Computed values

- Ti$_5$Te$_4$ (I4/m), at a pressure of 1 GPa: r2SCAN computed band-gap energy 0.00 eV
- Sr2Rh3Pt (R-3m), at 2.5 GPa: TASK computed band-gap energy 0.00 eV
- Sc3N (R-3c), -1.5% biaxial strain in the (10-10) plane: r2SCAN computed band-gap energy 0.00 eV
- SnZnSSe (P3m1), (0001) plane strained biaxially by +2%: evGW0@r2SCAN computed band-gap energy 1.53 eV